Calculated properties

rev-vdW-DF2 run on reaction Ir(C2H4)2(Cp)* → Ir(C2H4)2* + (Cp)* on Ir(211) precovered with 7.7 NH per nm², 1.82 nm² cell finished: stretched Ir-C bond length in the TS geometry (bond breaking) = 2.83 Å, ν‡ (magnitude of the imaginary frequency, fixed slab) = 111 cm⁻¹, net Bader charge of the adsorbate at the transition state = -0.54 e, ZPE correction to Ea,fwd = -0.06 eV